Within r2SCAN on HSE06 geometries, the S-S pair ($\mathrm{S_{O}}$–$\mathrm{S_{O}}$) in wurtzite zinc oxide (charge +1, spin 1/2, about Cs symmetry, nucleus: Zn with 2 O at 1.89 Å and 2 S at 2.27 Å, 2.27 Å from the atom with the most spin) (remark: this charge is never the stable one; the isotropic part lacks core polarization) is found to have an isotropic ⁶⁷Zn hyperfine coupling a of -15.5 MHz and an axial ⁶⁷Zn hyperfine coupling b (A∥ = a + 2b) of 2.77 MHz.